With r2SCAN+rVV10, we obtain for C16H17NO (space group Pc) an average QTAIM atomic volume of C of 10.2 Å3, an average QTAIM atomic volume of H of 6.3 Å3, an average QTAIM atomic volume of O of 16.5 Å3 and an average QTAIM atomic volume of N of 13.0 Å3.

With r2SCAN+U, we obtain for CoCu2SeO6 (space group P-1) an electron effective mass for density of states calculations of 5.0 m_e, an electron effective density of states (Nc) at room temperature of 2.8e+20 per cm³, an energy difference from the first conduction band to the next with the same spin of 0.03 eV, a hole mass of 9.5 m_e, a m*_DOS,h of 9.6 m_e and a 300 K effective density of valence-band states NV of 7.5e+20 per cm³.

With r2SCAN+rVV10, we obtain for Nb3Cs2O5Cl7 (space group C2/c) an energy offset between the first and second valence bands of 0.00 eV.

Calculations on lanthanum rhodium oxide (LaRhO3) (space group Pnma) with r²SCAN yield a dNN(Rh–O) of 2.05 Å and a dNN(La–O) of 2.36 Å.

With r2SCAN+rVV10, we obtain for Fr2TlAsCl6 (space group Fm-3m) an electron effective mass for density of states calculations of 1.2 m_e, an electron effective density of states (Nc) at room temperature of 3.3e+19 per cm³, a splitting between the lowest and second-lowest conduction bands of 0.00 eV, a hole mass of 0.16 m_e, a m*_DOS,h of 0.15 m_e and a 300 K effective density of valence-band states NV of 1.5e+18 per cm³.

Calculations on YMn2Pd9 (space group P4/mmm) with r²SCAN yield a V/N of 15.6 Å^3/atom.

With r²SCAN, we obtain for W2ZnLa2Ba2O12 (space group R-3) a principal EFG component Vzz at the Ba site of 5.00 ×10²¹ V/m², an EFG asymmetry parameter η at the Ba site of 0.00, a magnitude of e²qQ/h at the Ba site of 28.5 MHz, a highest ν_NQR(Ba) of 14.3 MHz, a principal EFG component Vzz at the La site of 0.73 ×10²¹ V/m² and an EFG asymmetry parameter η at the La site of 0.00.

Calculations on VBa2Se5 (space group Cm) with r2SCAN+rVV10 yield an interband contribution to ε2 at 3 eV of 5.1 and an interband contribution to ε2 at 5 eV of 4.9.

With r2SCAN+U, we obtain for Fe4YBaO7 (space group C2) an electron effective mass m* of 38.00 m_e.

With r2SCAN+U, we obtain for ErCrTeO6 (space group P-31c) a rigidity modulus of 85.7 GPa, a modulus of elasticity of 220 GPa, a transverse contraction ratio of 0.28, a volumetric mass density of 6.78 g/cm^3, a bulk modulus B of 165 GPa and a universal anisotropy index (5G_V/GR + KV/KR − 6) of 0.44.

With r²SCAN, we obtain for Mg3Ti2Al18 (space group Fd-3m) an average QTAIM atomic volume of Mg of 7.3 Å3, an average QTAIM atomic volume of Ti of 11.4 Å3 and an average QTAIM atomic volume of Al of 19.4 Å3.

Calculations on OsSi2 (space group Cmce) with r2SCAN+SOC yield a spin splitting of the valence band of 0.00 meV, a VB spin-splitting coefficient α of 0.00 eV Å, an energy separation of the spin-split conduction bands of 0.00 meV and a conduction band spin splitting parameter αc of 0.00 eV Å.

Calculations on Al7Au4La3 (space group C2/m) with r²SCAN yield a C_abs/V of a small sphere in water (400–700 nm) of 17 μm²/μm³ and a C_abs/V of a small sphere in water (700–1350 nm) of 4.6 μm²/μm³.

Calculations on C12H14N2OS (space group P-1) with r2SCAN+rVV10 yield a formation energy relative to the convex hull of 157 meV per atom, an energy of cohesion of 4.82 eV per atom and a volumetric mass density of 1.41 g/cm^3.

With r²SCAN, we obtain for TiAg2F8 (space group P-3m1) a magnetic moment per atom of 0.00 Bohr magnetons per atom.

With r²SCAN, we obtain for Rh4Hf3As4 (space group Pm) a Fermi-level DOS including spin-orbit effects of 0.67 per eV per atom.